Simulation summary

compound, space group, system, method, remark, result
tetragonal HgGa2Po4, I-42m, "Al_Ga center, 1 out of 10", r2SCAN, -, energy of substitution -0.2 eV
tetragonal NbRuCu, I4mm, -, PBEsol, -, bulk modulus 222 GPa
monoclinic Y2CuSe, P2_1/m, "V_Y⁰ center (7-fold site), 32-atom host supercell, chemical potentials taken from the elemental phases", HSE06, doubtful: it includes the strain energy of another functional's geometry, energy of formation 2.9 eV
W2MoS4Se2, P-6m2, "V substituting for Mo, 1 in 4", BEEF-vdW, doubtful: it includes the strain energy of another functional's geometry, energy of substitution 0.2 eV
trigonal In4Ga2AsSb5, P3m1, "Hg_In center (site 2 of 4), 1 out of 12", PBEsol+D3(BJ), doubtful, total spin magnetic moment of the cell 0.334 μB; maximum local spin moment 0.027 μB
MgPd5Ag4, P4/mmm, "(101) surface, 6.2 Å film", HISS, -, density of electronic states g(E) within roughly 0.2 eV on either side of the Fermi level 0.166 states/eV per atom
tetragonal Ru4CoAl5, P4/mmm, -, PBEsol, -, density of electronic states g(E) within roughly 0.2 eV on either side of the Fermi level 0.740 states/eV per atom
In6P3As2Sb, Pm, "neutral P vacancy (site 3 of 3), 24-atom cell, from the pure elements", r2SCAN, -, energy of formation 2.8 eV